compound, space group, case, method, remark, result
alpha-Al2O3, R-3c, "Mg-Mg pair (Mg_Al–Mg_Al), most stable geometry for each charge state", HSEsol, the spin is unsure; the supercell may bias an open shell's anisotropy; not checked against measurements, "dΔE_f/dε for (001) in-plane biaxial strain (positive in tension), q = +1, ε_F = 0 at the VBM -209 meV/%; dE_f/dε for uniaxial stress ∥ [100] (ε > 0 in tension, q = +1, E_F = E_VBM, min. over orientations) -112 meV/%; formation energy change per unit tensile strain under [100] uniaxial stress, highest value over orientations, q = +1, E_F at the valence band maximum -50 meV/%"
ordered Hf0.5Zr0.5O2, Pc, "Y-Ta pair (Y_Hf–Ta_Hf), atomically ordered alloy, global-minimum geometry for each charge state q", r²SCAN, the supercell may bias an open shell's anisotropy; not checked against measurements, "dΔE_f/dε for (001) in-plane biaxial strain (positive in tension), q = -1, ε_F = 0 at the VBM -84 meV/%; first derivative of the defect formation energy with respect to tensile strain, [100] uniaxial stress, q = -1, Fermi level pinned at the top of the valence band -4 meV/%"
monoclinic ZrO2, -, "Si-Nb pair (Si_Zr–Nb_Zr), most stable geometry for each charge state", HSE, the supercell may bias an open shell's anisotropy; not checked against measurements, "dΔE_f/dε for (001) in-plane biaxial strain (positive in tension), q = -1, ε_F = 0 at the VBM 45 meV/%; first derivative of the defect formation energy with respect to tensile strain, [100] uniaxial stress, q = -1, Fermi level pinned at the top of the valence band -68 meV/%"
monoclinic HfO2, P2_1/c, "Ta-La pair (Ta_Hf–La_Hf), most stable geometry for each charge state", HSE, the supercell may bias an open shell's anisotropy; not checked against measurements, "dΔE_f/dε for (001) in-plane biaxial strain (positive in tension), q = -1, ε_F = 0 at the VBM -249 meV/%; first derivative of the defect formation energy with respect to tensile strain, [100] uniaxial stress, q = -1, Fermi level pinned at the top of the valence band -114 meV/%"
quartz (SiO2), P3_221, "Mg-Hf pair (Mg_Si–Hf_Si), most stable geometry for each charge state", HSE, the supercell may bias an open shell's anisotropy; depends on the cell's size; not checked against measurements, "dΔE_f/dε for (001) in-plane biaxial strain (positive in tension), q = -1, ε_F = 0 at the VBM -174 meV/%; dE_f/dε for uniaxial stress ∥ [100] (ε > 0 in tension, q = -1, E_F = E_VBM, min. over orientations) -124 meV/%; formation energy change per unit tensile strain under [100] uniaxial stress, highest value over orientations, q = -1, E_F at the valence band maximum -57 meV/%"
monoclinic Ga2O3, -, "Zn-Ge pair (Zn_Ga–Ge_Ga), most stable geometry for each charge state", r²SCAN, the pair may not be bound; the supercell may bias an open shell's anisotropy; not checked against measurements, "dΔE_f/dε for (001) in-plane biaxial strain (positive in tension), q = +2, ε_F = 0 at the VBM -78 meV/%; first derivative of the defect formation energy with respect to tensile strain, [100] uniaxial stress, q = +2, Fermi level pinned at the top of the valence band -30 meV/%"
MgO, -, "substitutional Ni on the Mg site, most stable geometry for each charge state", DD-r²SCAN, the supercell may bias an open shell's anisotropy; not checked against measurements, "slope of the defect formation energy versus biaxial strain in the (001) plane (tensile positive) for charge state 0 5 meV/%; strain derivative of the defect formation energy under uniaxial tension along [110], charge state 0 2 meV/%"
rutile GeO2, P42/mnm, "vanadium (V, which isn't a vacancy) on Ge's site, in its lowest form at each charge", HSE, the supercell may bias an open shell's anisotropy; not checked against measurements, "dΔE_f/dε for (001) in-plane biaxial strain (positive in tension), q = -1, ε_F = 0 at the VBM -56 meV/%; first derivative of the defect formation energy with respect to tensile strain, [100] uniaxial stress, q = -1, Fermi level pinned at the top of the valence band -15 meV/%"
cassiterite (SnO2), -, "substitutional Mo on the Sn site, most stable geometry for each charge state", DD-r²SCAN, the supercell may bias an open shell's anisotropy; not checked against measurements, "slope of the defect formation energy versus biaxial strain in the (001) plane (tensile positive) for charge state 0 36 meV/%; strain derivative of the defect formation energy under uniaxial tension along [100], charge state 0 7 meV/%"
Si2N2O, Cmc2_1, "C-C pair (C_N–C_N), most stable geometry for each charge state", HSE, the supercell may bias an open shell's anisotropy; not checked against measurements, "dΔE_f/dε for (001) in-plane biaxial strain (positive in tension), q = -1, ε_F = 0 at the VBM -135 meV/%; first derivative of the defect formation energy with respect to tensile strain, [100] uniaxial stress, q = -1, Fermi level pinned at the top of the valence band -55 meV/%"
bixbyite Y2O3, -, "Si-F pair (Si_Y–F_O), most stable geometry for each charge state", r²SCAN, the supercell may bias an open shell's anisotropy; not checked against measurements, "minimum dE_f/dε over defect orientations for biaxial tensile strain in the (001) plane, q = -1, E_F at the VBM -88 meV/%; max. slope of formation energy vs. (001) biaxial tensile strain across orientational variants of the defect, q = -1, E_F = VBM -6 meV/%; dE_f/dε for uniaxial stress ∥ [110] (ε > 0 in tension, q = -1, E_F = E_VBM, min. over orientations) -71 meV/%; formation energy change per unit tensile strain under [110] uniaxial stress, highest value over orientations, q = -1, E_F at the valence band maximum 50 meV/%"
rhombohedral LaAlO3, R-3c, "N on O's site next to N on O's site, in its lowest form at each charge", HSE, "rough, as the host's stress is far from linear; the supercell may bias an open shell's anisotropy; not checked against measurements", "dΔE_f/dε for (001) in-plane biaxial strain (positive in tension), q = +3, ε_F = 0 at the VBM -301 meV/%; dE_f/dε for uniaxial stress ∥ [100] (ε > 0 in tension, q = +3, E_F = E_VBM, min. over orientations) -84 meV/%; formation energy change per unit tensile strain under [100] uniaxial stress, highest value over orientations, q = +3, E_F at the valence band maximum -43 meV/%"
CaF2, Fm-3m, "O-O pair (O_F–O_F), most stable geometry for each charge state", DD-r²SCAN, the supercell may bias an open shell's anisotropy; not checked against measurements, "minimum dE_f/dε over defect orientations for biaxial tensile strain in the (001) plane, q = +1, E_F at the VBM -116 meV/%; max. slope of formation energy vs. (001) biaxial tensile strain across orientational variants of the defect, q = +1, E_F = VBM -35 meV/%; dE_f/dε for uniaxial stress ∥ [110] (ε > 0 in tension, q = +1, E_F = E_VBM, min. over orientations) -60 meV/%; formation energy change per unit tensile strain under [110] uniaxial stress, highest value over orientations, q = +1, E_F at the valence band maximum -4 meV/%"
hexagonal La2O3, -, "Hf-Hf pair (Hf_La–Hf_La), most stable geometry for each charge state", HSE, depends on the cell's size; not checked against measurements, "dΔE_f/dε for (001) in-plane biaxial strain (positive in tension), q = -2, ε_F = 0 at the VBM -46 meV/%; dE_f/dε for uniaxial stress ∥ [100] (ε > 0 in tension, q = -2, E_F = E_VBM, min. over orientations) -65 meV/%; formation energy change per unit tensile strain under [100] uniaxial stress, highest value over orientations, q = -2, E_F at the valence band maximum 21 meV/%"